First-principles data

MEAM (force field) gives the (1 1 0) face of bcc elemental iron (13.8 Å film) a surface energy γ of 2.3 J m⁻². As measured, Fe (Im-3m) has a mean surface energy of 2.1 J/m² (generally measured just below the melting point).
SevenNet-l3i5 (machine-learned potential) gives the (112̄0) face of Ge₃Si₂C₃ (space group No. 156) (4.9 Å film) a surface energy γ of 0.7 J m⁻².
DFT (PBE) gives the (112̄0) face of MoGeC₂ (space group No. 156) (4.8 Å film) (remark: doubtful: it includes the strain energy of another functional's geometry) a surface energy γ of 1.6 J m⁻².
DFT-LDA gives the (1 1 0) face of CoNiSi₄ (space group No. 141) (7.6 Å film) (remark: doubtful: it includes the strain energy of another functional's geometry) a surface energy γ of 1.9 J m⁻².
DFT (PBEsol) gives the (0 1 0) face of Y₂Re₂AlSb (space group No. 38) (4.2 Å film) a surface energy γ of 1.7 J m⁻².
RPBE predicts that the (100) surface of AuCuAl2 (space group P21/m) (18.6 Å film) (remark: doubtful: it includes the strain energy of another functional's geometry) has a surface energy γ of 1.1 J m⁻².
WC predicts that the (1 1 0) face of B2 PdCu (6.4 Å film) (remark: doubtful: it includes the strain energy of another functional's geometry) has a surface energy γ of 1.7 J m⁻².
DFT (PBE) gives the (1 1 1) face of fluorite-type cobalt disilicide (15.5 Å film) a surface energy γ of 1.4 J m⁻².
PET-OMat-S (machine-learned potential) gives the (112̄0) face of PdInSn₂ (space group No. 164) (8.9 Å film) a surface energy γ of 0.5 J m⁻².
r2SCAN meta-GGA gives the (100) surface of Hf3Si2 (space group P4/mbm) (7.0 Å film) a surface energy γ of 2.5 J m⁻².
DFT (PBE) gives the (1 0 0) face of ordered Ga₀.₅Al₀.₅P (space group No. 115) (13.6 Å film) a surface energy γ of 0.8 J m⁻².
DFT (PBE) gives the (0 0 1) face of Hf₂TiN₃ (space group No. 139) (13.5 Å film) a surface energy γ of 1.1 J m⁻².
PET-OMat-S (machine-learned potential) gives the (1 1 1) face of dicesium tin hexaiodide (space group No. 225) (20.9 Å film) a surface energy γ of 0.0 J m⁻².
DFT (PBE) predicts that the (11-20) surface of MgZnO2 (space group R3m) (9.8 Å film) has a surface energy γ of 1.1 J m⁻².
DFT (PBEsol) gives the (1 1 0) face of AlCu (space group No. 123) (10.0 Å film) a surface energy γ of 1.2 J m⁻².
DFT (PBE) predicts that the (11-20) surface of Ti2CN (space group R-3m) (6.1 Å film) has a surface energy γ of 3.1 J m⁻².
r2SCAN meta-GGA predicts that the (110) surface of GdS (space group Fm-3m) (3.9 Å film) (remark: not the ground state; doubtful: it includes the strain energy of another functional's geometry) has a surface energy γ of 1.1 J m⁻².
PET-MAD-S 1.6 (machine-learned potential) gives the (1 0 0) face of PtPdSi₂ (space group No. 31) (3.6 Å film) a surface energy γ of 1.3 J m⁻².
revPBE gives the (100) surface of ZrTiCoSi2 (space group I-4m2) (5.6 Å film) (remark: doubtful: it includes the strain energy of another functional's geometry) a surface energy γ of 1.8 J m⁻².
DFT (PBEsol) gives the (1 0 0) face of nadorite (PbSbO₂Cl) (8.5 Å film) (remark: doubtful: it includes the strain energy of another functional's geometry) a surface energy γ of 0.7 J m⁻².
PET-OMAD-S (machine-learned potential) gives the (1 1 0) face of B2 HfRu (13.6 Å film) a surface energy γ of 2.3 J m⁻².
PET-OMat-S (machine-learned potential) gives the (112̄0) face of wurtzite indium mononitride (7.1 Å film) a surface energy γ of 1.3 J m⁻².
PET-OMat-S (machine-learned potential) gives the (0 1 0) face of ordered GeS₀.₂Te₀.₈ (space group No. 8) (6.1 Å film) a surface energy γ of 0.3 J m⁻².
vdW-DF-cx gives the (1 0 0) face of iron diboride (space group No. 62) (7.2 Å film) (remark: doubtful: it includes the strain energy of another functional's geometry) a surface energy γ of 3.3 J m⁻².
DFT (PBEsol) predicts that the (1 1 0) face of boron nitride (space group No. 216) (5.1 Å film) (remark: doubtful: it includes the strain energy of another functional's geometry) has a surface energy γ of 3.0 J m⁻².
DFT (PBEsol) gives the (1 0 0) face of TiIrSi₂ (space group No. 31) (7.9 Å film) (remark: doubtful: it includes the strain energy of another functional's geometry) a surface energy γ of 1.6 J m⁻².
PET-MAD-S 1.6 (machine-learned potential) predicts that the (1 1 0) face of lithium zinc nitride (space group No. 216) (8.7 Å film) has a surface energy γ of 1.2 J m⁻².
DFT-LDA gives the (0 1 0) face of Ba₂Sn (space group No. 62) (5.7 Å film) (remark: doubtful: it includes the strain energy of another functional's geometry) a surface energy γ of 0.6 J m⁻².
MACE-MPA-0 (machine-learned potential) gives the (0 0 1) face of dicobalt carbide (space group No. 58) (7.1 Å film) a surface energy γ of 2.4 J m⁻².
PET-OMAD-S (machine-learned potential) gives the (101̄0) face of HfZr₂N₃ (space group No. 164) (8.4 Å film) a surface energy γ of 2.8 J m⁻².
r2SCAN meta-GGA predicts that the (0 0 1) face of PtCu₄ (space group No. 71) (19.5 Å film) has a surface energy γ of 2.0 J m⁻².
optB86b-vdW predicts that the (11-20) surface of CdHgTe2 (space group P3m1) (9.2 Å film) (remark: doubtful: it includes the strain energy of another functional's geometry) has a surface energy γ of 0.3 J m⁻².